SG4 run on LaGa2 (space group P6/mmm, #191), ε_[1-100] = -1%, uniaxial finished: lowest optical phonon at the zone centre (negative if imaginary) = 66.67 cm⁻¹
vdW-DF run on PtRe2Se2Te4 (space group P-6m2) finished: net magnetic moment = 0.00 μB per atom
SCAN run on Sr2LaTaO6 (space group C2/m, #12) (remark: doubtful: it includes the strain energy of another functional's geometry) finished: formation energy = -3.42 eV per atom
hybrid DFT (HSE06) run on AuAsO2 (space group C2/m, #12) finished: calculated band gap = 1.85 eV
DFT (r2SCAN) run on Ba2In2O5 (space group Ima2, #46), ε_[010] = +1%, uniaxial (remark: doubtful) finished: hole mass (harmonic mean over directions) = 0.738 m_e
DFT (r2SCAN) run on Zr2TaMn3 (space group P4/mmm, #123) (remark: doubtful) finished: largest spin moment on one atom = 3.036 μB
HSEsol run on MgMnO2 (space group P21/m, #11), under +1.5% shear between [100] and [010] finished: calculated band gap = 3.70 eV
DFT (r2SCAN) run on Pb3Hg5Se8 (space group P3m1, #156) finished: volume = 33.0 Å³ per atom